Calculated properties

Compound, Space group, System, Method, Remark, Result, measured
Cu2InAlS2TeSe, "P1, No. 1", -, DFT-PBEsol, -, hole mass (harmonic mean over directions) 0.310 m_e, -
TbPdC2, "Amm2, No. 38", -, MS-B86bl, -, density of states within about 0.2 eV of the Fermi level 0.843 states/eV per atom; mean Fermi velocity 1.268 10⁵ m/s; spin polarisation near the Fermi level -73.10 %; largest spin moment on one atom 5.692 μB, -
cubic ScPb2TaO6, "Fm-3m, No. 225", at a pressure of 3 GPa, MVS, -, mean electron mass 0.28 electron masses, -
C10H8I2N2Pt, "C2/c, No. 15", at a pressure of 6 GPa, HSE03, -, calculated band gap 1.9 eV, -
C6H15Cl3CuN2O, "Pna2_1, No. 33", at a pressure of 1.5 GPa, rVV10, -, largest spin moment on one atom 0.558 μB, -
BaSrTl2I6, R3, +1.5% uniaxial strain along [0001], DFT-HSE06, -, calculated band gap 4.2 eV, -
modified spinel dimagnesium silicate, -, "(001)-plane biaxial strain: +3.6%, cell clamped out of plane", DFT-r2SCAN, -, mean electron mass 0.38 electron masses, -
L12 CrPt3, Pm-3m, -1.5% biaxial strain in the (110) plane, BEEF-vdW, -, net moment 0.7 μB per atom, "unstrained CrPt3 (Cu3Au type, Pm-3m): saturation moment per atom 0.545 μB (0 K, ordered state)"
Ru2CoPt4Cu, "P4/mmm, No. 123", "(001)-plane biaxial strain: -1.5%, cell clamped out of plane", PET-OMat-S (machine-learned potential), -, "energy relative to the unstrained cell 10.64 meV/atom; mean in-plane stress, positive in tension -8.367 GPa", -
C6H11NO2, Pna21, at 4 GPa, HSE06+D3, doubtful: the cell isn't fully relaxed, calculated band gap 6.5 eV, -
CuCr5Se8, "F-43m, No. 216", ε_biax = +2.4% in the (001) plane, MACE-MPA-0 (machine-learned potential), -, "energy relative to the unstrained cell 5.488 meV/atom; mean in-plane stress, positive in tension 1.714 GPa", -
EuZnIn, "Imm2, No. 44", ε_biax = -0.8% in the (001) plane, DFT-HSE06, -, volume 26 Å³ per atom, -
HfPd4Zn, "F-43m, No. 216", -, DFT-PBEsol, -, lowest optical phonon at the zone centre (negative if imaginary) -85.39 cm⁻¹, -
NbRu2Cu, "P4/mmm, No. 123", -, DFT (LDA), -, density of states within about 0.2 eV of the Fermi level 1.074 states/eV per atom; mean Fermi velocity 3.109 10⁵ m/s, -
CsKI2O6, "Pm, No. 6", ε_biax = -0.75% in the (001) plane, HSE06+BSE, -, binding energy of the lowest direct exciton 0.681 eV; energy of the lowest bright exciton 3.443 eV; refractive index at 589 nm with excitons 1.950, -
VTaMnGe, "F-43m, No. 216", using the VCrMnGe cell parameters, PBEsol+DMFT, -, largest lasting moment of a d shell in the paramagnet 0.606 μB; largest instantaneous moment of a d shell 2.080 μB; mass enhancement of the quasiparticles 1.337, -
ordered Mo0.5W0.5Ge2, "Cmmm, No. 65", at a pressure of 8 GPa, MACE-MPA-0 (machine-learned potential), -, volume 15 Å³ per atom, -
ordered MgSe0.125Te0.875, "Pmm2, No. 25", -, DFT-PBEsol, -, transverse speed of sound in a polycrystal 1.789 km/s; elastic Debye temperature 188.0 K, -
Cd2Zn4STe2Se3, "Cm, No. 8", ε_biax = -1% in the (001) plane, Stillinger-Weber (force field), -, "energy relative to the unstrained cell 2.163 meV/atom; mean in-plane stress, positive in tension -1.359 GPa", -
MoPtSi, "Cmmm, No. 65", -, DFT-PBEsol, -, calculated band gap 0.0 eV, -
BaNiF6, R-3m, "+4.5% biaxial strain in the (0001) plane, other dimensions held", TPSS, -, calculated smallest direct gap 1.801 eV, -
SrLaAgS2Se, "Cmcm, No. 63", -, AM05, doubtful: it includes the strain energy of another functional's geometry, energy of formation -1.6 eV per atom, -
CeCuHf2N4, "Cmcm, No. 63", -, DFT-HSE06, -, calculated band gap 0.0 eV, -
Mn6SiC2F6, "P-31m, No. 162", -, r2SCAN+rVV10, -, net moment 1.6 μB per atom, -